First-principles data

OH-terminated amorphous SiO2 (4.1 OH nm⁻²), C atom (in C6H14NSi; bonded to 3 H and Si; one of 2 alike) of the adsorbed product of the step O-H* + SiMe3(NC4H8) → O-SiMe2(NC4H8)* + CH4, adsorbate coverage of 0.69 per nm² by r2SCAN+rVV10 (remark: one small patch, and a learned potential made the glass; the surface is metastable, as it has a lower form; the product may have lower forms) => length of the C–H bond 1.09 Å, length of the C–Si bond 1.85 Å, height z (z = 0 at the top heavy atom of the adsorbate-free surface) 1.9 Å
pristine molybdenum (110) substrate, C atom (bonded to H and 2 C, and to Mo of the surface) of intact adsorbed acetylacetone (enol), adsorbate coverage of 0.89 per nm² by r2SCAN+rVV10 => length of the C–H bond 1.08 Å, shortest C–C bond length 1.43 Å, largest bonded C–C distance 1.46 Å, interatomic distance of the C-Mo bond (adsorbate to substrate) 2.22 Å, height z (z = 0 at the top heavy atom of the adsorbate-free surface) 2.3 Å
Si3N4(0001) (β phase, NH2: 6.0 nm⁻², NH: 6.0 nm⁻²), C atom (in C4H12NSi; bonded to 3 H and Si; one of 2 alike) of the adsorbed product of the step N-H* + SiMe2(NMe2)2 → N-SiMe2(NMe2)* + HNMe2, adsorbate coverage of 0.67 per nm² by r2SCAN+rVV10 (remark: the product may have lower forms) => length of the C–H bond 1.09 Å, length of the C–Si bond 1.87 Å, height z (z = 0 at the top heavy atom of the adsorbate-free surface) 2.1 Å
Ru(0001) slab with an ordered (2×2) overlayer of O adatoms in threefold hcp positions (¼ monolayer), C atom (in C7H9Ru; bonded to H, 2 C and Ru; one of 4 alike) of the adsorbed product of the step Ru(EtCp)2 → Ru(EtCp)* + EtCp*, adsorbate coverage of 0.99 per nm² by r2SCAN+rVV10 (remark: the product may have lower forms) => length of the C–H bond 1.08 Å, shortest C–C bond length 1.43 Å, largest bonded C–C distance 1.44 Å, length of the C–Ru bond 2.14 Å, height z (z = 0 at the top heavy atom of the adsorbate-free surface) 2.2 Å
OH-terminated amorphous Al2O3 (7.2 OH nm⁻²), C atom (bonded to 3 H and N) of intact adsorbed MeNH2, adsorbate coverage of 0.90 per nm² by r2SCAN+rVV10 (remark: one small patch, and a learned potential made the glass; the surface is metastable, as it has a lower form) => length of the C–H bond 1.09 Å, length of the C–N bond 1.48 Å, height z (z = 0 at the top heavy atom of the adsorbate-free surface) 0.6 Å
pristine tungsten (110) substrate, C atom (in C4H9S; bonded to 3 H and C) of reacted BuSH (split into C4H9S (on W) and H (on W)), adsorbate coverage of 0.88 per nm² by r2SCAN+rVV10 (remark: other products may be lower) => length of the C–H bond 1.09 Å, bonded C–C distance 1.52 Å, height z (z = 0 at the top heavy atom of the adsorbate-free surface) 3.9 Å
gaseous aniline, C atom (bonded to H and 2 C; C-C 1.39 Å; the higher in binding energy of 2 such; one of 2 alike), single molecule in vacuum by r2SCAN+rVV10 => length of the C–H bond 1.08 Å
gaseous phenol, C atom (bonded to H and 2 C; the 2nd highest in binding energy of 3 such; one of 2 alike), single molecule in vacuum by r2SCAN+rVV10 => length of the C–H bond 1.08 Å, bonded C–C distance 1.39 Å
pristine iridium (111) substrate, C atom (in CH3N; bonded to 3 H and N) of the adsorbed product of the step NMe2* → NMe* + CH3* (earlier: NMe2 is adsorbed alone), adsorbate coverage of 0.98 per nm² by r2SCAN+rVV10 (remark: the product may have lower forms) => length of the C–H bond 1.09 Å, length of the C–N bond 1.45 Å, height z (z = 0 at the top heavy atom of the adsorbate-free surface) 2.8 Å
pristine p(2×2)-reconstructed Si(100) with buckled dimers, C atom (in C4H10AlO; bonded to H, O and 2 C) of reacted AlMe2(OiPr) (split into C4H10AlO (on Si) and CH3 (on Si)), adsorbate coverage of 0.85 per nm² by r2SCAN+rVV10 (remark: other products may be lower) => length of the C–H bond 1.10 Å, length of the C–O bond 1.48 Å, bonded C–C distance 1.51 Å, height z (z = 0 at the top heavy atom of the adsorbate-free surface) 2.3 Å
clean NiAl(110) slab, C atom (bonded to 3 H and N; one of 2 alike) of intact adsorbed HNMe2, adsorbate coverage of 1.08 per nm² by r2SCAN+rVV10 => length of the C–H bond 1.09 Å, length of the C–N bond 1.48 Å, height z (z = 0 at the top heavy atom of the adsorbate-free surface) 3.0 Å
AlN(10-10) with 1 ML of NH2 on Al and 1 ML of H on N (1 ML = one per top-layer atom of that element), C atom (in C9H24HfN3; bonded to 3 H and C; one of 3 alike) of the adsorbed product of the step N-H* + Hf(NEtMe)4 → N-Hf(NEtMe)3* + HNEtMe, adsorbate coverage of 1.08 per nm² by r2SCAN+rVV10 (remark: the product may have lower forms) => length of the C–H bond 1.09 Å, bonded C–C distance 1.53 Å, height z (z = 0 at the top heavy atom of the adsorbate-free surface) 2.6 Å
OH-terminated amorphous InGaZnO4 (6.9 OH nm⁻²), C atom (bonded to 3 H and C) of intact adsorbed acetic acid, adsorbate coverage of 0.86 per nm² by r2SCAN+rVV10 (remark: one small patch, and a learned potential made the glass; the surface is metastable, as it has a lower form) => length of the C–H bond 1.09 Å, bonded C–C distance 1.49 Å, height z (z = 0 at the top heavy atom of the adsorbate-free surface) 0.4 Å
gaseous toluene, C atom (bonded to H and 2 C; the 2nd highest in binding energy of 3 such), single molecule in vacuum by r2SCAN+rVV10 => length of the C–H bond 1.08 Å, bonded C–C distance 1.39 Å
pristine aluminum (111) substrate, C atom (bonded to 2 H, C and S) of intact adsorbed EtSH, adsorbate coverage of 0.91 per nm² by r2SCAN+rVV10 => length of the C–H bond 1.09 Å, bonded C–C distance 1.52 Å, length of the C–S bond 1.84 Å, height z (z = 0 at the top heavy atom of the adsorbate-free surface) 3.6 Å
bare Si0.5Ge0.5(100), with buckled dimers (p(2×2)), C atom (in C3H9Si; bonded to 3 H and Si; one of 3 alike) of reacted SiMe3Cl (split into C3H9Si (on Ge) and Cl (on Si)), coverage 0.82 per nm² by r2SCAN+rVV10 (remark: one random arrangement of the alloy; other products may be lower) => length of the C–H bond 1.09 Å, length of the C–Si bond 1.87 Å, height z (z = 0 at the top heavy atom of the adsorbate-free surface) 2.7 Å
clean RuAl(110) slab, C atom (bonded to 2 H, C and Al) of intact adsorbed AlEt3, adsorbate coverage of 1.00 per nm² by r2SCAN+rVV10 => length of the C–H bond 1.10 Å, bonded C–C distance 1.52 Å, length of the C–Al bond 2.00 Å, height z (z = 0 at the top heavy atom of the adsorbate-free surface) 3.3 Å
gaseous benzaldehyde, C atom (bonded to H and 2 C; C-C 1.39 Å), isolated molecule by r2SCAN+rVV10 => length of the C–H bond 1.08 Å
TiO2(001) (anatase, hydroxylated, terminal OH at 4.7 nm⁻²), C atom (in C2H5Zn; bonded to 3 H and C) of the adsorbed product of the step O-H* + ZnEt2 → O-ZnEt* + C2H6, adsorbate coverage of 0.78 per nm² by r2SCAN+rVV10 (remark: the real surface's full reconstruction is left out; the product may have lower forms) => length of the C–H bond 1.09 Å, bonded C–C distance 1.53 Å, height z (z = 0 at the top heavy atom of the adsorbate-free surface) 3.0 Å
pristine rhodium (111) substrate, C atom (bonded to H, N and C, and to Rh of the surface; one of 2 alike) of intact adsorbed pyridine, adsorbate coverage of 1.01 per nm² by r2SCAN+rVV10 => length of the C–H bond 1.09 Å, length of the C–N bond 1.39 Å, bonded C–C distance 1.43 Å, interatomic distance of the C-Rh bond (adsorbate to substrate) 2.18 Å, height z (z = 0 at the top heavy atom of the adsorbate-free surface) 2.1 Å
bare Cu(111), C atom (bonded to 3 H and C) of intact adsorbed Si(nPr)(OMe)3, coverage 0.67 per nm² by r2SCAN+rVV10 => length of the C–H bond 1.09 Å, bonded C–C distance 1.52 Å, height z (z = 0 at the top heavy atom of the adsorbate-free surface) 4.1 Å
hydroxylated (0001) surface of wurtzite ZnO with 5.6 bridging OH groups per nm², C atom (in C5H7O2; bonded to 3 H and C; one of 2 alike) of reacted acetylacetone (enol) (split into C5H7O2 (on Zn) and H (on O)), adsorbate coverage of 0.92 per nm² by r2SCAN+rVV10 (remark: the slab has an unscreened polarization field; other products may be lower) => length of the C–H bond 1.09 Å, bonded C–C distance 1.51 Å, height z (z = 0 at the top heavy atom of the adsorbate-free surface) 2.1 Å
gaseous butylamine (BuNH2), C atom (bonded to 2 H and 2 C; C-C 1.52 to 1.53 Å), single molecule in vacuum by r2SCAN+rVV10 => length of the C–H bond 1.10 Å
bare (-111) surface of monoclinic HfO2, C atom (bonded to 3 H and Al) of intact adsorbed AlMe2Cl, adsorbate coverage of 0.76 per nm² by r2SCAN+rVV10 => length of the C–H bond 1.09 Å, length of the C–Al bond 1.94 Å, height z (z = 0 at the top heavy atom of the adsorbate-free surface) 3.0 Å